formula; space group; case; method; remark; formation energy [eV]
Zr2CoNi9; #123; neutral Zr vacancy defect (VZr), 48-atom cell, from the pure elements; r2SCAN meta-GGA; -; 3.6
Ag4Al3; #1; neutral B interstitial (B_i), 28-atom cell, Al-rich; r2SCAN+SOC; doubtful: it includes the strain energy of another functional's geometry; 1.1
Hg5Zn3Te8; P1; neutral Te vacancy (site 4 of 8), 32-atom cell, from the pure elements; GAM; doubtful: it includes the strain energy of another functional's geometry; 0.3
TaW2N3; #156; neutral N vacancy defect (VN) (site 4 of 6), 48-atom cell, from the pure elements; GGA-PBEsol; -; 1.9
Ta6Nb; #148; neutral Ta antisite on the Nb site (TaNb), 35-atom cell, Ta-rich; r2SCAN meta-GGA; doubtful: the reference from which the result counts may be unsound; 0.1
In5Al; #69; neutral In vacancy defect (VIn) (10-fold site), 24-atom cell, In-rich; PET-OMAD-S (machine-learned potential); -; 0.3
CdHgSTe; #24; neutral S vacancy defect (VS), 32-atom cell, from the pure elements; MACE-MPA-0 (machine-learned potential); -; 1.4
LaPt2Ag3; P6/mmm; neutral La vacancy, 36-atom cell, from the pure elements; r2SCAN meta-GGA; -; 5.0